DFT results

Compound, Symmetry, System, Theory, Calculated band gap Eg [eV], expt.
BaPbTeO6, P312, -, PBEsol, 1.85, -
tetragonal AuNi9Si2, "P4/mmm, no. 123", -, PBEsol+SOC, 0.00, -
GeSe2, Fdd2, +1.2% biaxial strain in the (100) plane, HSE06, 2.56, unstrained GeSe2 (amorphous): optical gap 2.2 eV (optical absorption)
cubic bismuth monotelluride (BiTe), "Fm-3m, no. 225", (001) plane strained biaxially by +0.75%, HSE06, 0.00, -